{"formula": "Sc3In3GaN7", "sg": "#8", "case": "neutral vacant In site (site 1 of 3), 42-atom host supercell, chemical potentials taken from the elemental phases", "xc": "GGA-PBE", "remark": "doubtful: it includes the strain energy of another functional's geometry", "energy of formation [eV]": 3.69}
{"formula": "Rb3Bi", "sg": "#194", "case": "neutral vacant Rb site (11-fold site), Rb-rich case, periodic cell with 24 atoms", "xc": "GGA-PBE", "energy of formation [eV]": 0.87}
{"formula": "In3AsSb2", "sg": "#156", "case": "neutral In antisite on the As site, 24-atom host supercell, chemical potentials taken from the elemental phases", "xc": "GGA-PBEsol", "energy of formation [eV]": 1.46}
{"formula": "InGaNAs", "sg": "#160", "case": "neutral Ga self-interstitial, biaxial ε∥ = -1%, (0001) plane in the ordered lattice's basis, cell size 28 atoms, μi at pure-element values", "xc": "GGA-PBE", "energy of formation [eV]": 2.64}
{"formula": "InBTeF4", "sg": "#216", "case": "neutral Te antisite on the In site, 28-atom host supercell, chemical potentials taken from the elemental phases", "xc": "PW91", "remark": "doubtful: it includes the strain energy of another functional's geometry", "energy of formation [eV]": 1.16}
{"formula": "PbSn4Te5", "sg": "#139", "case": "neutral vacant Sn site (site 2 of 2), 30-atom host supercell, chemical potentials taken from the elemental phases", "xc": "LAK", "remark": "doubtful: it includes the strain energy of another functional's geometry", "energy of formation [eV]": 0.51}
{"formula": "WMoB", "sg": "#156", "case": "neutral B self-interstitial, 27-atom host supercell, chemical potentials taken from the elemental phases", "xc": "GGA-PBEsol", "energy of formation [eV]": -0.04}
{"formula": "Ca3PI3", "sg": "#221", "case": "neutral I antisite on the P site, 28-atom host supercell, chemical potentials taken from the elemental phases", "xc": "r2SCAN meta-GGA", "remark": "doubtful: it includes the strain energy of another functional's geometry", "energy of formation [eV]": 0.21}
{"formula": "antiperovskite Na3OCl", "case": "neutral Li at an interstitial site, 40-atom host supercell, chemical potentials taken from the elemental phases", "xc": "DFT-LDA", "energy of formation [eV]": 1.53}
{"formula": "Mo4S3Te5", "sg": "#6", "case": "neutral Mo self-interstitial, 24-atom host supercell, chemical potentials taken from the elemental phases", "xc": "GGA-PBEsol", "remark": "doubtful: it includes the strain energy of another functional's geometry", "energy of formation [eV]": 3.14}
{"formula": "NiAs-type SnCu", "sg": "#194", "case": "neutral Sn antisite on the Cu site, Cu-rich case, periodic cell with 32 atoms", "xc": "r²SCAN+D3(BJ)-ATM", "remark": "doubtful", "energy of formation [eV]": 1.45}
{"formula": "LaYNb2O8", "sg": "C2", "case": "neutral O vacancy (site 1 of 4), 24-atom cell, from the pure elements", "xc": "r2SCAN meta-GGA", "energy of formation [eV]": 6.09}
{"formula": "Mo4Se5S3", "sg": "#8", "case": "neutral vacant Se site (site 5 of 5), 24-atom host supercell, chemical potentials taken from the elemental phases", "xc": "revPBE", "remark": "doubtful: it includes the strain energy of another functional's geometry", "energy of formation [eV]": 2.39}
{"formula": "GaSb", "sg": "#156", "case": "neutral H at an interstitial site, Sb-rich case, periodic cell with 36 atoms", "xc": "GGA-PBE", "remark": "doubtful: it includes the strain energy of another functional's geometry", "energy of formation [eV]": 1.24}
{"formula": "Cu2CdSnO4", "sg": "P312", "case": "neutral O vacancy (4-fold site), 24-atom cell, from the pure elements", "xc": "MACE-MPA-0 (machine-learned potential)", "energy of formation [eV]": 3.49}
{"formula": "SnGa4Se7", "sg": "#7", "case": "neutral vacant Ga site (site 3 of 4), 24-atom host supercell, chemical potentials taken from the elemental phases", "xc": "GGA-PBEsol", "energy of formation [eV]": 2.73}
{"formula": "Mg2GaAl3O8", "sg": "#166", "case": "neutral Al antisite on the Mg site, 28-atom host supercell, chemical potentials taken from the elemental phases", "xc": "GGA-PBEsol", "energy of formation [eV]": 2.21}
{"formula": "stishovite (SiO2)", "sg": "#136", "case": "neutral vacant Si site, Si-rich case, periodic cell with 24 atoms", "xc": "DFT-LDA", "remark": "doubtful: it includes the strain energy of another functional's geometry", "energy of formation [eV]": 14.71}
{"formula": "BaThBr6", "sg": "#51", "case": "neutral Cu at an interstitial site, 32-atom host supercell, chemical potentials taken from the elemental phases", "xc": "r²SCAN+rVV10", "remark": "doubtful: it includes the strain energy of another functional's geometry", "energy of formation [eV]": 2.12}
{"formula": "Ti2CN", "sg": "R-3m", "case": "neutral Ti vacancy, 28-atom cell, from the pure elements", "xc": "DFT-LDA", "remark": "doubtful: it includes the strain energy of another functional's geometry", "energy of formation [eV]": 6.48}
{"formula": "Ti4HgPbC2", "sg": "#187", "case": "neutral vacant Ti site (site 2 of 2), 32-atom host supercell, chemical potentials taken from the elemental phases", "xc": "r2SCAN meta-GGA", "energy of formation [eV]": 4.50}
{"formula": "In2GaSb3", "sg": "#156", "case": "neutral vacant Sb site (next to 4 In), 24-atom host supercell, chemical potentials taken from the elemental phases", "xc": "DFT-LDA", "energy of formation [eV]": 2.21}
{"formula": "C15 ZrV2", "sg": "Fd-3m", "case": "neutral V-on-Zr antisite, 24-atom cell, V-rich", "xc": "GGA-PBEsol", "energy of formation [eV]": 0.61}
{"formula": "SrMg2CS", "sg": "#156", "case": "neutral vacant S site, 30-atom host supercell, chemical potentials taken from the elemental phases", "xc": "PBE+D3(BJ)", "remark": "doubtful: it includes the strain energy of another functional's geometry", "energy of formation [eV]": 4.42}
{"formula": "ZrSiC2", "sg": "#160", "case": "neutral vacant Si site, 64-atom host supercell, chemical potentials taken from the elemental phases", "xc": "r²SCAN+D3(BJ)", "energy of formation [eV]": 7.06}
{"formula": "InGaN2", "sg": "#160", "case": "neutral vacant In site, 28-atom host supercell, chemical potentials taken from the elemental phases", "xc": "PBEsol+D3(BJ)", "remark": "doubtful: it includes the strain energy of another functional's geometry", "energy of formation [eV]": 6.60}
{"formula": "Mg2TiSiO6", "sg": "R3", "case": "neutral Mg-on-Ti antisite, 40-atom cell, from the pure elements", "xc": "r2SCAN meta-GGA", "energy of formation [eV]": 6.91}
{"formula": "K2TaNbO6", "sg": "#123", "case": "neutral vacant O site (next to 2 Nb), 30-atom host supercell, chemical potentials taken from the elemental phases", "xc": "MACE-MPA-0+D3(BJ) (machine-learned potential)", "energy of formation [eV]": 4.88}
{"formula": "ZrN", "sg": "P63/mmc", "case": "neutral N vacancy, 36-atom cell, Zr-rich", "xc": "GGA-PBEsol", "energy of formation [eV]": -0.25}
{"formula": "LaYAl2O6", "sg": "#44", "case": "neutral Al antisite on the Y site, 40-atom host supercell, chemical potentials taken from the elemental phases", "xc": "r2SCAN meta-GGA", "energy of formation [eV]": 4.41}
{"formula": "HfZrS3Te", "case": "neutral vacant Zr site in a sheet, 36-atom host supercell, chemical potentials taken from the elemental phases", "xc": "MACE-MPA-0 (machine-learned potential)", "energy of formation [eV]": 5.28}
{"formula": "ZrTa4C5", "sg": "#12", "case": "neutral vacant Ta site (site 1 of 2), 30-atom host supercell, chemical potentials taken from the elemental phases", "xc": "MACE-MPA-0 (machine-learned potential)", "energy of formation [eV]": 4.45}